Task: estimate the LDA result for Pb4SnS4Te [R3m] (remark: doubtful: it includes the strain energy of another functional's geometry).
Answer: formation energy from the elements -0.6 eV atom⁻¹

Experimentally, undoped PbS2Sn (Pnma) has an optical gap of 1.05 eV.
Q: What does DSH give for an aluminum substitutional on lead in PbS2Sn [P21/c, no. 14] (1 in 8)?
A: The computed width of the largest electronic gap close to EF is 0.604 eV, the computed HOMO-LUMO gap is 0.594 eV, the total spin moment per cell is 1 Bohr magnetons and the maximum local spin moment is 0.215 Bohr magnetons.